thermal ALD of rhodium on Rh(111) with Rh(CH2CHCH2)(CO)2 as the precursor, followed by CH3CH2I and then H2, doses: 10 Pa for 2 s then 100 Pa for 10 s then 100 Pa for 10 s, with 5 s purges | a mean-field microkinetic model on RPBE//rev-vdW-DF2 (worse than guessing on published processes) (remark: this model missed its lab check; the model has no sink for the precursor's carbon, so any that stays limits growth; no sign that the precursor is stable) | upper edge of the ALD window within the scanned range of 50 to 400 °C: 150 °C
thermal Ru ALD on Ru(0001) using Ru(C6H6)(TMM) followed by N2H4, doses: 10 Pa for 2 s then 100 Pa for 10 s, with 5 s purges, tmm: trimethylenemethane | a mean-field microkinetic model on r2SCAN+rVV10//rev-vdW-DF2 (worse than guessing on published processes) (remark: this model missed its lab check; the model has no sink for the precursor's carbon, so any that stays limits growth; no sign that the precursor is stable) | upper edge of the ALD window within the scanned range of 50 to 400 °C: 400 °C
(MeCp)Ir(COD)/HI thermal ALD of Ir on Ir(111) with an extra H2 step at the end of every cycle, doses: 10 Pa for 2 s then 100 Pa for 10 s then 100 Pa for 10 s, with 5 s purges, cod: 1,5-cyclooctadiene | a mean-field microkinetic model on r2SCAN+rVV10//rev-vdW-DF2 (worse than guessing on published processes) (remark: this model missed its lab check; the model has no sink for the precursor's carbon, so any that stays limits growth; no sign that the precursor is stable) | upper edge of the ALD window within the scanned range of 50 to 400 °C: 400 °C